First-principles data

Formula & Space group & Case & Method & Remark & Result \\
\hline
Fe$_{3}$Sn$_{4}$ & #12 & - & PBEsol & - & shortest Fe nearest-neighbour distance 2.555 Å; longest Fe bond length in the first coordination shell 2.815 Å \\
MgLa2FeO6 & C2/m & at 2 GPa & r2SCAN & doubtful: the run may have ended in a false, metastable or unconverged electronic or spin state & shortest Fe nearest-neighbour distance 1.876 Å; longest Fe bond length in the first coordination shell 1.877 Å \\
Zr$_{4}$Fe$_{7}$Ge$_{6}$ & #229 & +4.5% equibiaxial strain in (001) & r2SCAN & doubtful: two programs disagree under PBEsol & shortest Fe nearest-neighbour distance 2.472 Å \\
FePd4Ni4 & C2/m & - & PBEsol & - & shortest Fe nearest-neighbour distance 2.577 Å; longest Fe bond length in the first coordination shell 2.679 Å \\
NaSr$_{2}$Fe$_{2}$N$_{3}$ & #15 & - & r2SCAN & - & shortest Fe nearest-neighbour distance 1.864 Å; longest Fe bond length in the first coordination shell 1.934 Å \\
Mn$_{2}$Fe$_{3}$Co$_{2}$ & #8 & - & PBEsol & - & shortest Fe nearest-neighbour distance 2.393 Å; longest Fe bond length in the first coordination shell 2.418 Å \\